Computed values

Formula & Symmetry & System & Method & Remark & out-of-plane strain ε_⊥ for the (001) orientation [%] \\
\hline
GaAl2P2As & I-4m2 & +1.5% biaxial strain in the (001) plane & r2SCAN & - & -1.403 \\
Mg2Cd3Se5 & I-4m2, no. 119 & (001) plane strained biaxially by +1% & r2SCAN & - & -1.486 \\
Y4Au3Li & P4/mmm, no. 123 & (001) plane strained biaxially by -1.2% & r2SCAN & - & 1.111 \\
BaMgBiF & P4/nmm & -2% biaxial strain in the (001) plane & r2SCAN & - & 2.372 \\
LaNi2P2 & I4/mmm, no. 139 & (001) plane strained biaxially by -1% & r2SCAN & - & 5.809 \\
HfTiZnIn & P4mm & -1.2% biaxial strain in the (001) plane & r2SCAN & - & 1.355 \\
Li2MgGeTe4 & I-4, no. 82 & (001) plane strained biaxially by +1% & r2SCAN & - & -1.347 \\
Ti2FeIr2PdAl2 & P-4m2, no. 115 & (001) plane strained biaxially by +2% & r2SCAN & - & -3.501 \\
CdZn2S3 & I-4m2, no. 119 & (001) plane strained biaxially by +1.5% & r2SCAN & - & -1.912 \\
Al3As2Sb & I-4m2, no. 119 & (001) plane strained biaxially by -4.5% & r2SCAN & - & 4.153 \\
Ca5Se4Te & I4/m, no. 87 & (001) plane strained biaxially by -1% & r2SCAN & - & 0.347 \\
MnFe2Ni & I4/mmm & +2% biaxial strain in the (001) plane & PBEsol & doubtful & -1.940 \\
Hf2Ge & I4/mcm & -3% biaxial strain in the (001) plane & r2SCAN & - & 1.837 \\
Pd5SnSe2 & I4/mmm & -1.5% biaxial strain in the (001) plane & r²SCAN+D3(BJ) & - & 1.896 \\
chalcopyrite CdGeP2 & - & (001) plane strained biaxially by -0.5% & HSE06 & - & 0.564 \\
LaAgMo2O8 & I-4 & +1.5% biaxial strain in the (001) plane & r2SCAN & - & -1.429 \\
GaAl4P5 & I-4, no. 82 & (001) plane strained biaxially by -0.8% & r2SCAN & - & 0.758 \\
AlB3N4 & P-4m2, no. 115 & (001) plane strained biaxially by +1.2% & r2SCAN & - & -0.620 \\
Al2AsSb & P-4m2, no. 115 & (001) plane strained biaxially by -2.4% & r2SCAN & - & 2.217 \\
GaAl3N4 & P-4m2, no. 115 & (001) plane strained biaxially by -1.2% & r2SCAN & - & 1.273 \\
zircon LuVO4 & - & (001) plane strained biaxially by +2.4% & HSE06 & - & -1.216 \\
CsNaPdH2 & I4mm & +1.5% biaxial strain in the (001) plane & r2SCAN & - & -0.580 \\
Cu2Co2PtNi & P4/mmm & +0.5% biaxial strain in the (001) plane & r2SCAN & - & -0.694 \\
InGa2AlP4 & P-4m2, no. 115 & (001) plane strained biaxially by -0.5% & r2SCAN & - & 0.460 \\